The reaction Co* + 2 Cl* + 2 HCOOH(g) → Co(HCOO)2(g) + 2 HCl(g) at the added Co atom (originally bonded to 4 Cl) on (10-14) CoCl2 with one additional CoCl2 unit (simulation cell with a 1.49 nm² cross-section parallel to the surface) was studied in RPBE//r2SCAN+rVV10 (remark: r2SCAN+rVV10 missed its lab check on which materials etch; its electronic state is in doubt), where its energy of the overall reaction per atom removed equals 1.06 eV.

Within r2SCAN+rVV10, the reaction Sn* + 4 F* + 2 H2(g) → Sn vacancy + SnH2F2(g) + 2 HF(g) at a top Sn atom (originally bonded to 6 F) on SnF4(001) facet (simulation cell with a 1.65 nm² cross-section parallel to the surface) (remark: this method missed its lab check on which materials etch) is found to have an energy of the overall reaction per atom removed of 5.12 eV.

Within RPBE//r2SCAN+rVV10, the reaction Sn* + 4 F* + 2 Zn(C2H5)2(g) → Sn vacancy + SnF2(C2H5)2(g) + 2 ZnF(C2H5)(g) at a top Sn atom (originally bonded to 5 O and 1 F) on fluorine-terminated rutile SnO2(110) at 9.3 F nm⁻² (simulation cell with a 1.29 nm² cross-section parallel to the surface) (remark: r2SCAN+rVV10 missed its lab check on which materials etch; sensitive to the slab's thickness) is found to have an energy of the overall reaction per atom removed of 1.20 eV.

The reaction Al* + 3 F* + 2 H2O(g) → Al vacancy + AlF(OH)2(g) + 2 HF(g) at a top Al atom (originally bonded to 6 F) on alpha-AlF3 (01-12), 6-fold coordinated site (simulation cell with a 1.92 nm² cross-section parallel to the surface) was studied in r2SCAN+rVV10 (remark: this method missed its lab check on which materials etch), where its energy of the overall reaction per atom removed equals 6.70 eV.

The etch reaction LaCl3(s) + 2 HNMe2(g) → LaCl(NMe2)2(g) + 2 HCl(g) of LaCl3 bulk phase in P63/m was studied in HSE06-D3(BJ)//r2SCAN+rVV10 (remark: only r2SCAN+rVV10 has a lab check's verdict), where its energy of the overall reaction per atom removed equals 6.38 eV.

The reaction Zr* + 4 F* + 4 Si(CH3)3(OCH3)(g) → Zr vacancy + Zr(OCH3)4(g) + 4 SiF(CH3)3(g) at a top Zr atom (originally bonded to 6 F) on amorphous-phase ZrF4 (simulation cell with a 1.39 nm² cross-section parallel to the surface) was studied in r2SCAN+rVV10 (remark: this method missed its lab check on which materials etch; one site of one small amorphous model), where its energy of the overall reaction per atom removed equals 2.72 eV.

The reaction Cu* + 2 Cl* + 2 PF3(g) → Cu vacancy + CuCl2(PF3)2(g) at a top Cu atom (originally bonded to 4 Cl) on CuCl2(001) facet (simulation cell with a 1.67 nm² cross-section parallel to the surface) was studied in HSE06-D3(BJ)//r2SCAN+rVV10 (remark: not checked against measurements; a lower magnetic state may exist; its electronic state is in doubt), where its energy of the overall reaction per atom removed equals 2.56 eV.

Within rev-vdW-DF2//r2SCAN+rVV10, the reaction Sc* + 3 F* + 3 iPrOH(g) → Sc vacancy + Sc(OiPr)3(g) + 3 HF(g) at a top Sc atom (originally bonded to 5 F) on ScF3(100) at its fivefold site (1.62 nm² cell) (remark: r2SCAN+rVV10 missed its lab check on which materials etch; includes a rearrangement of the surface; the vacancy's form may be peculiar to r2SCAN+rVV10) is found to have an energy of the overall reaction per atom removed of 6.57 eV.

Within RPBE//r2SCAN+rVV10, the reaction Fe* + 2 HCl(g) + 2 CO(g) → FeCl2(CO)2(g) + H2(g) at the added Fe atom (originally bonded to 4 Fe) on adatom-bearing Fe(110) (simulation cell with a 1.44 nm² cross-section parallel to the surface) (remark: not checked against measurements) is found to have an energy of the overall reaction per atom removed of -1.58 eV.

Within rev-vdW-DF2//r2SCAN+rVV10, the reaction Zr* + 4 F* + 2 Hacnac(g) → Zr vacancy + ZrF2(acnac)2(g) + 2 HF(g) (acnac = 4-iminopent-2-en-2-olate) at a top Zr atom (originally bonded to 6 F; already out on the surface, 6.4 Å from its lattice site) on fluorinated monoclinic ZrO2(-111) surface at a F coverage of 18.0 nm⁻² (1.33 nm² supercell with the surface rebuilt) (remark: r2SCAN+rVV10 missed its lab check on which materials etch; the surface has many rebuilt forms, and lower ones may exist; the surface is metastable, as it has a lower form) is found to have an energy of the overall reaction per atom removed of 2.11 eV.

The etch reaction MnCl2(s) + NMe3(g) → MnCl2(NMe3)(g) of MnCl2 bulk phase in R-3m was studied in r2SCAN+rVV10, where its energy of the overall reaction per atom removed equals 1.08 eV.

Within HSE06-D3(BJ)//r2SCAN+rVV10, the reaction Cd* + 2 F* + pyridine(g) → Cd vacancy + CdF2(py)(g) (py = pyridine) at a top Cd atom (originally bonded to 7 F) on CdF2(111) facet (simulation cell with a 1.50 nm² cross-section parallel to the surface) (remark: not checked against measurements) is found to have an energy of the overall reaction per atom removed of 3.27 eV.

Within ωB97M-V//r2SCAN+rVV10, the reaction Ga* + 3 F* + Htfac(g) → Ga vacancy + GaF2(tfac)(g) + HF(g) (tfac = trifluoroacetylacetonate) at a top Ga atom (originally bonded to 5 F) on 5-coordinated surface site of GaF3 (01-12) (simulation cell with a 2.01 nm² cross-section parallel to the surface) (remark: r2SCAN+rVV10 missed its lab check on which materials etch) is found to have an energy of the overall reaction per atom removed of 3.59 eV.

Within HSE06-D3(BJ)//r2SCAN+rVV10, the reaction Cr* + 3 F* + HCl(g) → Cr vacancy + CrF2Cl(g) + HF(g) at a top Cr atom (originally bonded to 5 F) on 5-coordinated surface site of CrF3 (01-12) (simulation cell with a 1.27 nm² cross-section parallel to the surface) (remark: r2SCAN+rVV10 missed its lab check on which materials etch; includes a rearrangement of the surface) is found to have an energy of the overall reaction per atom removed of 5.64 eV.

Within HSE06-D3(BJ)//r2SCAN+rVV10, the reaction Hf* + 4 F* + 2 CH4(g) → Hf vacancy + HfF2(CH3)2(g) + 2 HF(g) at a top Hf atom (originally bonded to 6 F) on HfF4(-111) facet (simulation cell with a 1.78 nm² cross-section parallel to the surface) (remark: r2SCAN+rVV10 missed its lab check on which materials etch) is found to have an energy of the overall reaction per atom removed of 7.24 eV.

The etch reaction SrF2(s) + PEt3(g) → SrF2(PEt3)(g) of bulk SrF2 in Fm-3m was studied in ωB97M-V//r2SCAN+rVV10 (remark: only r2SCAN+rVV10 has a lab check's verdict), where its energy of the overall reaction per atom removed equals 3.82 eV.

The reaction In* + 3 F* + 3 Hdmae(g) → In vacancy + In(dmae)3(g) + 3 HF(g) (dmae = 2-dimethylaminoethoxide) at a top In atom (originally bonded to 6 F) on InF3(01-12) facet (simulation cell with a 1.17 nm² cross-section parallel to the surface) was studied in r2SCAN+rVV10 (remark: this method missed its lab check on which materials etch), where its energy of the overall reaction per atom removed equals 4.13 eV.

Within HSE06-D3(BJ)//r2SCAN+rVV10, the reaction Ba* + 2 F* + TMEDA(g) → Ba vacancy + BaF2(TMEDA)(g) (TMEDA = tetramethylethylenediamine) at a top Ba atom (originally bonded to 7 F) on BaF2(111) facet (simulation cell with a 1.48 nm² cross-section parallel to the surface) (remark: not checked against measurements) is found to have an energy of the overall reaction per atom removed of 4.67 eV.

Within RPBE//r2SCAN+rVV10, the reaction W* + 5 CO(g) → W(CO)5(g) at the added W atom (originally bonded to 4 W) on adatom-bearing W(110) (simulation cell with a 1.77 nm² cross-section parallel to the surface) (remark: not checked against measurements) is found to have an energy of the overall reaction per atom removed of -3.57 eV.

The reaction Pd* + 2 Cl* + H(Me2amd)(g) → Pd vacancy + PdCl(Me2amd)(g) + HCl(g) (Me2amd = N,N'-dimethylacetamidinate) at a top Pd atom (originally bonded to 4 Cl) on α-PdCl2(110) (simulation cell with a 1.55 nm² cross-section parallel to the surface) was studied in RPBE//r2SCAN+rVV10 (remark: r2SCAN+rVV10 missed its lab check on which materials etch), where its energy of the overall reaction per atom removed equals 1.93 eV.

Within HSE06-D3(BJ)//r2SCAN+rVV10, the reaction Hf* + 4 F* + 2 NH3(g) → Hf vacancy + HfF4(NH3)2(g) at a top Hf atom (originally bonded to 6 F) on amorphous-phase HfOF2 (simulation cell with a 1.39 nm² cross-section parallel to the surface) (remark: not checked against measurements; one site of one small amorphous model) is found to have an energy of the overall reaction per atom removed of 0.65 eV.

Within r2SCAN+rVV10, the reaction Pb* + 2 F* + 2 SiI4(g) → Pb vacancy + PbI2(g) + 2 SiFI3(g) at a top Pb atom (originally bonded to 7 F) on PbF2(111) in the β phase (simulation cell with a 1.35 nm² cross-section parallel to the surface) (remark: this method missed its lab check on which materials etch; may include a rearrangement of the surface; the vacancy's form may be peculiar to r2SCAN+rVV10) is found to have an energy of the overall reaction per atom removed of 0.29 eV.

The etch reaction ZnF2(s) + 2 CF3COOH(g) → Zn(CF3COO)2(g) + 2 HF(g) of ZnF2 bulk phase in P42/mnm was studied in RPBE//r2SCAN+rVV10 (remark: only r2SCAN+rVV10 has a lab check's verdict), where its energy of the overall reaction per atom removed equals 1.13 eV.

The etch reaction MgF2(s) + iPrOH(g) → MgF(OiPr)(g) + HF(g) of MgF2 bulk phase in P42/mnm was studied in RPBE//r2SCAN+rVV10 (remark: only r2SCAN+rVV10 has a lab check's verdict), where its energy of the overall reaction per atom removed equals 3.75 eV.

Within HSE06-D3(BJ)//r2SCAN+rVV10, the reaction Si* + 4 Htfac(g) → Si vacancy holding 4 H + Si(tfac)4(g) (tfac = trifluoroacetylacetonate) at a top Si atom (originally bonded to 4 O) on amorphous SiO2 with 1.4 free OH per nm² (1.45 nm² cell) (remark: r2SCAN+rVV10 missed its lab check on which materials etch; a state may be metastable; another Si also takes a fifth neighbour, which the equation doesn't show; one patch of a glass that a learned potential made; the site is in a strained three-membered ring; the surface is metastable, as it has a lower form) is found to have an energy of the overall reaction per atom removed of -1.29 eV.

Within rev-vdW-DF2//r2SCAN+rVV10, the etch reaction CuCl(s) + C2H6(g) → Cu(C2H5)(g) + HCl(g) of CuCl bulk phase in F-43m (remark: only r2SCAN+rVV10 has a lab check's verdict) is found to have an energy of the overall reaction per atom removed of 3.46 eV.

Within r2SCAN+rVV10, the etch reaction 1/2 Y2O3(s) + 3 HCl(g) + 2 PMe3(g) → YCl3(PMe3)2(g) + 1.5 H2O(g) of bulk Y2O3 in Ia-3 is found to have an energy of the overall reaction per atom removed of -1.40 eV.

Within HSE06-D3(BJ)//r2SCAN+rVV10, the reaction Ni* + 2 Cl* + NMe3(g) → NiCl2(NMe3)(g) at the added Ni atom (originally bonded to 4 Cl) on NiCl2(10-14) with one added NiCl2 unit (1.44 nm² cell) (remark: not checked against measurements) is found to have an energy of the overall reaction per atom removed of 0.08 eV.

Within r2SCAN+rVV10, the etch reaction CoO(s) + 2 HCl(g) + 2 CO(g) → CoCl2(CO)2(g) + H2O(g) of CoO bulk phase in Fm-3m (remark: another spin state is close in energy) is found to have an energy of the overall reaction per atom removed of -1.20 eV.

The etch reaction MgCl2(s) + CH3COOH(g) → MgCl(CH3COO)(g) + HCl(g) of bulk MgCl2 in R-3m was studied in r2SCAN+rVV10, where its energy of the overall reaction per atom removed equals 2.43 eV.

The etch reaction LaF3(s) + 2 CF3COOH(g) → LaF(CF3COO)2(g) + 2 HF(g) of LaF3 bulk phase in P-3c1 was studied in ωB97M-V//r2SCAN+rVV10 (remark: only r2SCAN+rVV10 has a lab check's verdict), where its energy of the overall reaction per atom removed equals 4.26 eV.

The reaction Al* + 3 F* + 2 CH3COOH(g) → Al vacancy + AlF(CH3COO)2(g) + 2 HF(g) at a top Al atom (originally bonded to 3 F and 3 O) on fluorinated α-Al2O3 (0001) surface with an F coverage of 10.2 nm⁻² (1.37 nm² supercell with the surface rebuilt) was studied in ωB97M-V//r2SCAN+rVV10 (remark: r2SCAN+rVV10 missed its lab check on which materials etch; the surface has many rebuilt forms, and lower ones may exist), where its energy of the overall reaction per atom removed equals 4.23 eV.